First-principles data

At the rev-vdW-DF2//r2SCAN+rVV10 level, the etch step *Ta + *OH + HF(g) → *Ta-F + H2O(g) (HF turning OH into H2O) on noncrystalline Ta2O5 surface with 4.7 OH per 100 Å² (site Ta initially bonded to O at 1.90, 1.90, 1.90, 2.04, 2.09 and 2.10 Å, 1.27 nm² cell) (remark: not checked against measurements; a higher saddle may lie on the way; one patch of a glass that a learned potential made; the saddle covers only a later part of the step; the saddle covers only part of the step; the surface is metastable, as it has a lower form) shows a reverse barrier height measured from the adsorbed product state of 0.29 eV. According to DFT-r2SCAN, V_O near the a-HfO2/a-SiO2 interface (2.9 Å into the amorphous HfO2 from interface 2, total charge +1, reaction: H in the O vacancy → the vacancy + H on a nearby anion) (remark: one path at one site in one model; the products have a lower arrangement; not checked against measurements) has an energy of the transition state relative to the final state of 0.06 eV and a reaction energy, ΔE of 3.24 eV. At the rev-vdW-DF2//r2SCAN+rVV10 level, the reaction SiHCl2* → SiHCl* + Cl* (decomposition of an adsorbed fragment; the group's Cl moves to a surface Ge atom that is three or more bonds from its site, and its Si atom bonds to a surface Ge atom that is two bonds from its site) at the two atoms of one dimer (Ge-SiHCl2 and Ge-H) on (001)-(2×1) surface of Si with a Ge surface layer one atom thick, clean away from the reaction site (slab model with a 2.36 nm² lateral cell) (remark: r2SCAN+rVV10 missed its lab check on barriers; the reference surface relaxed to a lower form) shows a ΔE‡_rev of 0.29 eV. At the DFT-r2SCAN level, a Si dangling bond (backed by three Si) near the interface of Al2O3 on Si(001) (0.5 Å into the Si from interface 2, the lower (001) face of Si against Al2O3, total charge 0, reaction: Si• + NH3 → Si-NH2 + H) (remark: one path at one site in one model; the bonds that change differ from those named; the end is hardly a minimum; the products have a lower arrangement; not checked against measurements) shows an energy of the transition state relative to the final state of 0.01 eV. According to RPBE//r2SCAN+rVV10, the etch step *PH2 + *PH → *P + PH3(g) (PH3 forming from PH2 and a neighbouring PH; once the site has reacted with 3 HBr) on clean InP(110) (periodic surface cell, 1.47 nm² in area) (remark: not checked against measurements; a higher saddle may lie on the way; the initial surface may have a lower form; the reference surface relaxed to a lower form; the saddle covers only a later part of the step; the saddle covers only part of the step) has an Ea,rev (from the adsorbed products) of 0.26 eV. At the rev-vdW-DF2//r2SCAN+rVV10 level, the reaction AlMe3 → AlMe2* + Me* (dissociative adsorption) on bare Ti(0001) (1.19 nm² cell) (remark: r2SCAN+rVV10 missed its lab check on barriers; its electronic state is in doubt; other bonds change too; r2SCAN+rVV10's magnetism here may be an artefact) shows a ΔE‡_rev of 1.07 eV. According to DFT-r2SCAN, a Ge dangling bond bonded to two Si atoms and one Ge atom near the interface between SiO2 and fully relaxed Si0.5Ge0.5(001) (0.5 Å into the Si0.5Ge0.5 from interface 2, total charge 0, reaction: Ge-H → bare Ge + H in a nearby bond) (remark: one path at one site in one model; the climb out of an intermediate well exceeds this barrier; more than one step, with one saddle converged; the products have a lower arrangement; the same calculation in HSE06 missed its lab check) has an energy of the transition state relative to the final state of 0.31 eV. At the RPBE level, a Si dangling bond back-bonded to three O atoms near the SiO2/Si(110) interface (4.3 Å into the amorphous SiO2 from interface 2, total charge 0, reaction: Si• + H2O → Si-OH + H) (remark: one path at one site in one model; an end point may not be fully relaxed; more than one step, with one saddle converged; the path dips below its end; not checked against measurements) shows an energy of the transition state relative to the final state of 0.28 eV. According to RPBE//r2SCAN+rVV10, the reaction GeH4(g) → GeH3* + H* (dissociative adsorption) at the two atoms of one dimer (bare As and bare As) on clean GaAs(001)-c(4×4)β (the dimer is the middle one of its block, 1.28 nm² cell) (remark: r2SCAN+rVV10 missed its lab check on barriers; other bonds change too) has a ΔE‡_rev of 0.69 eV. At the HISS level, a threefold-coordinated Si atom with one dangling bond and three Si neighbours, near the interface between HfO2 and Si(001) (0.7 Å into the Si from interface 2, the lower (001) face of Si against HfO2, total charge 0, reaction: Si-F + H2O → Si-OH + HF) (remark: one path at one site in one model; an end point may not be fully relaxed; more than one step, with one saddle converged; the path dips below its end; not checked against measurements) shows an energy of the transition state relative to the final state of 0.48 eV. At the HSE06-D3(BJ)//r2SCAN+rVV10 with a ωB97M-V cluster correction level, the etch step (*O)SnF3 + HF(g) + H2O(g) → *OH + H2O(g) + SnF4(g) (HF breaking the last Sn-O back bond, with H2O as the proton's relay; once the site has reacted with 2 HF; Sn in place of the reacting Si atom; the site also has a dative bond to *OH) on α-cristobalite SiO2(101) slab terminated by 4.9 single Si–OH groups per nm² of surface (simulation box with 1.63 nm² in-plane area) (remark: r2SCAN+rVV10 missed its lab check on barriers; a barrierless path may exist; a higher saddle may lie on the way; other bonds change too; the saddle covers only a later part of the step; the saddle covers only part of the step) shows a reverse barrier height measured from the adsorbed product state of 0.59 eV. At the DFT-HSE06 level, an O vacancy near the interface of amorphous Al2O3 on amorphous SiO2 (5.2 Å into the amorphous Al2O3 from interface 1, total charge +2, reaction: H in the O vacancy + H on a nearby anion → the vacancy + H2) (remark: one path at one site in one model; the vacancy has moved by the end; an end point may not be fully relaxed; may include a change elsewhere in the stack; not checked against measurements) shows an energy of the transition state relative to the final state of 1.29 eV and a reaction energy, ΔE of -0.79 eV. According to HISS, a Si dangling bond (backed by three Si, a centre of the Pb family) near the interface of SiO2/Si0.75Ge0.25(110) interface with the Si0.75Ge0.25 strained to Si (0.7 Å into the Si0.75Ge0.25 from interface 2, total charge 0, reaction: Si-H → H in one of that atom's back bonds) (remark: one path at one site in one model; the end is hardly a minimum; the same calculation in HSE06 missed its lab check) has an energy of the transition state relative to the final state of 0.03 eV and a reaction energy, ΔE of 2.14 eV. At the rev-vdW-DF2//r2SCAN+rVV10 level, the etch step (*N)3SiF + HCl(g) → (*N)2SiClF + *NH (HCl breaking the Si-N back bond) on amorphous Si3N4 with 4.3 NH2 and 4.3 NH per nm² (at the Si that starts bonded to F at 1.61, N at 1.74, N at 1.74 and N at 1.75 Å, whose 1.74 Å bond breaks, 1.16 nm² cell) (remark: r2SCAN+rVV10 missed its lab check on barriers; a higher saddle may lie on the way; its edge-sharing tetrahedra may be unusually reactive; one patch of a glass that a learned potential made; one site of one small amorphous model; the saddle covers only a later part of the step; the saddle covers only part of the step; the surface is metastable, as it has a lower form) shows a backward activation energy Ea,b of 1.60 eV. At the r2SCAN+rVV10 level, the reaction WF5* → WF4* + F* (further dissociation; following WF6 → WF5* + F*; the grafted W is bonded to four Ta of the surface) on unpassivated Ta(110) surface (slab model with a 1.23 nm² lateral cell) (remark: not checked against measurements; the starting surface has a lower form) shows a ΔE‡_rev of 1.19 eV. According to r2SCAN+rVV10, V_O near the SiO2/Ge(001) interface (0.5 Å into the amorphous SiO2 from interface 1, total charge 0, reaction: Si-Ge + H2 → Si-H + H-Ge) (remark: one path at one site in one model; an end point may not be fully relaxed; may include a change elsewhere in the stack; more than one step, with one saddle converged; not checked against measurements) has an energy of the transition state relative to the final state of 1.62 eV. According to DFT-r2SCAN, V_O near the a-ZrO2/a-Al2O3 interface (5.4 Å into the amorphous ZrO2 from interface 1, total charge 0, reaction: the O vacancy + H2 → 2 H on its cations) (remark: one path at one site in one model; the H2 is bound to the site; a doubtful saddle; no saddle lies above both ends; more than one step, with one saddle converged; not checked against measurements) has an energy of the transition state relative to the final state of 1.61 eV. According to HISS, a near-interface Si dangling bond with three C back-bonds at nitrided SiO2 on polar-face 4H-SiC (0.7 Å into the 4H-SiC from interface 1, the Si face, (0001), of 4H-SiC against nitrided SiO2, total charge 0, reaction: Si-F + H2O → Si-OH + HF) (remark: one path at one site in one model; an end point may not be fully relaxed; not checked against measurements) has an energy of the transition state relative to the final state of 1.58 eV. According to DFT-HSE06, As_2O≡Ga• near Al2O3 on cation-terminated In0.5Ga0.5As(001) (0.5 Å into the In0.5Ga0.5As from interface 2, the lower cation-terminated (001) face of In0.5Ga0.5As against Al2O3, total charge 0, reaction: among the atoms of Ga-H + H′2, a step that breaks In-H and H-H and forms Ga-H, In-O and H-H) (remark: one path at one site in one model; a more direct path may be much lower; not checked against measurements) has an energy of the transition state relative to the final state of 0.76 eV. At the HSE06-D3(BJ)//r2SCAN+rVV10 level, the reaction O-BCl2* + H2O → O-BCl(OH)* + HCl (co-reactant's ligand exchange; following O-H* + BCl3 → O-BCl2* + HCl; the grafted B is bonded to two O of the surface) on hydroxylated monoclinic HfO2(-111), with 2.3 terminal OH and 2.3 bridging OH per nm² (1.31 nm² cell) (remark: r2SCAN+rVV10 missed its lab check on barriers; other bonds change too; the barrier may be largely the molecule's release from another site; the reference surface relaxed to a lower form) shows an Ea,rev (from adsorbed products) of 0.65 eV. At the DFT-HSE06 level, a Ge dangling bond (backed by three Ge) near the interface of HfO2 on Ge(001) (0.6 Å into the Ge from interface 1, the upper (001) face of Ge against HfO2, total charge +1, reaction: Ge-H → bare Ge + H in a nearby bond) (remark: one path at one site in one model; a route with other bond changes is lower; an end point may not be fully relaxed; may include a change elsewhere in the stack; the climb out of an intermediate well exceeds this barrier; more than one step, with one saddle converged; not checked against measurements) shows an energy of the transition state relative to the final state of 0.57 eV. According to ωB97M-V//r2SCAN+rVV10, the ligand transfer O* + SO2Cl2 → O-SO2Cl* + Cl*, which hands Cl to a top Y atom (originally bonded to 5 O) on clean Y2O3(111) surface of the bixbyite phase (periodic surface cell, 1.94 nm² in area) (remark: not checked against measurements; a barrierless path may exist; a higher saddle may lie on the way; the saddle covers only a later part of the step; the saddle covers only part of the step) has an activation barrier in the reverse direction of 1.80 eV. According to r2SCAN+rVV10, the reaction H2(g) → H* + H* (dissociative adsorption) at the two atoms of one dimer (bare As and bare As) on clean AlAs(001)-c(4×4)β (the dimer is the middle one of its block, 1.28 nm² cell) (remark: this method missed its lab check on barriers; other bonds change too) has a ΔE‡_rev of 0.90 eV. According to RPBE//r2SCAN+rVV10, the reaction CCTBA → CO* + C11H10Co2O5* (dissociative adsorption) on bare Rh(111) (0.99 nm² cell) (remark: r2SCAN+rVV10 missed its lab check on barriers; its electronic state is in doubt; other bonds change too; r2SCAN+rVV10's magnetism here may be an artefact) has a ΔE‡_rev of 1.74 eV. According to RPBE//r2SCAN+rVV10, the etch step (*Ge)GeF3 + H2O(g) → *GeH + GeF3(OH)(g) (H2O breaking the last Ge-Ge back bond; once the site has reacted with 2 F2) on Ge(100)-(2×1), with one F on each dimer atom (1.28 nm² cell) (remark: r2SCAN+rVV10 missed its lab check on barriers; a barrierless path may exist; a higher saddle may lie on the way; may include the relief of strain in an etched pit; other bonds change too; the saddle covers only a later part of the step; the saddle covers only part of the step) has a reverse barrier height measured from the adsorbed product state of 0.56 eV. At the r2SCAN+rVV10 level, the etch step *ZnF + *O + HF(g) + HF(g) → *ZnF-F + *O-H + HF(g), where F is shared with Zn and Zn (HF splitting its H-F bond over ZnF and O, with a second HF as the proton's relay) on wurtzite ZnO(10-10), fluorinated, F coverage 11.9 nm⁻² (initial Zn coordination: O at 1.88, O at 1.93, O at 1.99, F at 2.05 Å, lateral cell area 1.34 nm²) (remark: not checked against measurements; a barrierless path may exist; a higher saddle may lie on the way; the saddle covers only a later part of the step; the saddle covers only part of the step; the saddle may be that of another motion; the surface is metastable, as it has a lower form) shows a reverse barrier height measured from the adsorbed product state of 0.06 eV. According to RPBE//r2SCAN+rVV10, the reaction H* + H* → H2(g) (recombinative desorption) at two neighbouring top atoms (In-H and In-H) on H-covered InN(0001) surface (3/4 ML H, 1.30 nm² supercell) (remark: r2SCAN+rVV10 missed its lab check on barriers; its electronic state is in doubt) has an activation energy of the reverse reaction starting from the adsorbed products of 0.65 eV. At the rev-vdW-DF2//r2SCAN+rVV10 level, the etch step (*Si)Si(OH)3 + H2O(g) → *SiH + Si(OH)4(g) (H2O breaking the last Si-Si back bond; once the site has reacted with 2 H2O) on hydrogen-terminated silicon (110) with one Si-H bond per top-layer atom (simulation box with 1.25 nm² in-plane area) (remark: r2SCAN+rVV10 missed its lab check on barriers; may include the relief of strain in an etched pit) shows a reverse barrier height measured from the adsorbed product state of 3.38 eV. According to HISS, an N vacancy near the interface of Al2SiO5 on GaN(0001) (6.2 Å into the GaN from interface 2, the N face, (000-1), of GaN against Al2SiO5, total charge +1, reaction: the N vacancy + H2 → 2 H on its cations) (remark: one path at one site in one model; the H2 is bound to the site; not checked against measurements) has an energy of the transition state relative to the final state of 2.12 eV. At the ωB97M-V//r2SCAN+rVV10 level, the reaction Ge2H6(g) + H* → GeH3* + GeH4(g) (exchange with a surface group; the molecule's Ge atom gives one of its own H atoms to the leaving group, and takes the surface's) at a surface Sn atom next to Ge on H-covered Ge(001)-2×1 (slab model with a 2.56 nm² lateral cell) (remark: not checked against measurements; a lower path may exist; the path's product lies well above the lowest) shows an activation energy of the reverse reaction starting from the adsorbed products of 0.68 eV. At the HSE06-D3(BJ)//r2SCAN+rVV10 level, the etch step (*O)SiF3 + HCl(g) → *OH + SiClF3(g) (HCl breaking the last Si-O back bond; once the site has reacted with 2 HF; the site also has a dative bond to *NH2) on amorphous Si2N2O surface bearing 1.7 NH2 groups, 3.4 OH groups and 3.4 NH groups per square nanometer (reacting Si with initial Si–F 1.64, 1.64, 1.67 Å, Si–N 1.75 Å and Si–O 1.77 Å, 1.77 Å bond cleaved, 1.18 nm² supercell) (remark: r2SCAN+rVV10 missed its lab check on barriers; a higher saddle may lie on the way; its edge-sharing tetrahedra may be unusually reactive; one patch of a glass that a learned potential made; one site of one small amorphous model; the by-product is still bonded; the reference surface relaxed to a lower form; the surface is metastable, as it has a lower form) shows a reverse barrier height measured from the adsorbed product state of 1.93 eV. According to DFT-HSE06, vacant O site near the boundary between HfO2 and GaN(0001) (3.0 Å into the amorphous HfO2 from interface 1, the Ga face, (0001), of GaN against HfO2, total charge +1, reaction: H in the O vacancy → the vacancy + H on a nearby anion) (remark: one path at one site in one model; the products have a lower arrangement; not checked against measurements) has an energy of the transition state relative to the final state of 0.36 eV and a reaction energy, ΔE of 2.60 eV.